Crystal & Symmetry & System & Functional & Remark & Magnetic moment [μB/atom] & measured \\
\hline
CaCu5-type LaNi5 & P6/mmm & at 4 GPa & DFT-r2SCAN & doubtful & 0.27 & - \\
TiHf2NbO8 & P2 & -1.5% uniaxial strain along [010] & vdW-DF-cx & - & 0.06 & - \\
ordered Ta0.5Nb0.5Co3Al2 & Pmm2 & - & DFT-PBE & - & 0.33 & - \\
NiPd & P-6m2 & - & DFT-PBE & - & 0.53 & - \\
VMoS4 & P-6m2 & - & PBE+D3(BJ) & - & 0.13 & - \\
MnFePtNi5 & Amm2 & - & DFT-PBE & - & 1.24 & - \\
BiFeO3 & R3c & -1% biaxial strain in the (0001) plane & DFT-PBEsol & not the ground state & 0.62 & BiFeO3 (perovskite): saturation moment per atom = 0.01 μB (in a saturating field, 5 K, weak ferromagnetism of canted antiferromagnet, epitaxial film, SQUID magnetometry) \\
FeB-type MnB & Pnma & spins ferromagnetic & DFT-r2SCAN & - & 1.04 & MnB (Pnma): saturation moment per atom = 0.96 μB (0 K) \\
VHfS2Se2 & - & ultrathin sheet, +1.5% biaxial strain in its plane & DFT (LDA) & - & 0.17 & - \\
Mg2VFeO5 & C2 & - & PBE+U & - & 0.22 & - \\
Pb2SbVO6 & Amm2 & - & DFT-PBEsol & - & 0.15 & - \\
MnPTe3 & C2/m & -3% biaxial strain in the (001) plane, other dimensions held & vdW-DF & - & 0.00 & - \\